Calculated properties

Q: What does r2SCAN+rVV10 on r2SCAN geometries give for an extra W atom in hydrogenated amorphous carbon (a-C:H) with 36% H (charge +2, Fermi level at mid-gap, mean over cells' lowest sites) (remark: not checked against measurements; the glass is a bond-switching model; an electronic state is unsure; the glass settled further in some cells)?
A: The E_sol (ref. bulk W) is 6.37 eV and the solution energy relative to a free W atom is -1.98 eV.

Q: What does r2SCAN+rVV10 give for the band of the bend of NH bonded to C and Hf (mixed with the rock of CH3 bonded to N; the higher in wavenumber of 2 such; one mode per cell) at the reacting site after the step O-HfCl3* + MeNH2 → O-HfCl2(NHMe)* + HCl (earlier: HfCl4 binds at O-H and loses Cl as HCl) on α-cristobalite SiO2(101) with 4.9 single silanols per nm² (1.6 nm² cell) (remark: the product may have lower forms)?
A: The weight of the assigned motion in the band is 61 %.

Task: estimate the result of a mean-field microkinetic model on optB88-vdW//rev-vdW-DF2 (worse than guessing on published processes) for thermal ALD of Ni2Al3 on Al-terminated Ni2Al3(10-11) from Ni(PF3)4, then Al(CH3)3 (doses: 10 Pa for 2 s then 100 Pa for 10 s, with 5 s purges) (remark: this model missed its lab check; saturation is unsure, as dense layers rebuild the surface; no growth of Ni2Al3; that may be false, as this functional puts deposition too far uphill).
Answer: net Al GPC at 100 °C 0.00 atoms/nm² and net Ni GPC at 100 °C 0.00 atoms/nm²

Task: estimate the DD-r2SCAN result for Cd on Ga's site in beta-Ga2O3 (space group C2/m) (on the Ga site with 6 O neighbours at a mean 2.00 Å, net spin 1 μB at charge 0 and 0 μB at charge -1) (remark: such barriers missed their lab check, and real ones can be far lower).
Answer: Eb,n (classical, CC diagram, q = 0 before capture) 1.27 eV and Eb (Marcus), electron capture, q = 0 1.94 eV